DFT results

formula; system; method; remark; reaction energy of the ligand's uptake [eV]
adsorbate-free m-ZrO2(-111); reaction Zr(dmae)2* + Hdmae(g) → Zr(dmae)3* + H* (on O) (dmae = 2-dimethylaminoethoxide) at a top Zr atom (originally bonded to 6 O), surface unit cell of 1.33 nm²; r2SCAN+rVV10; "not checked against measurements; a state may be metastable; crowded by its periodic images"; -1.29